Simulation summary

At the PBE+D3(BJ) level, a freestanding sheet of WS2 shows an E_form of -0.87 eV atom⁻¹.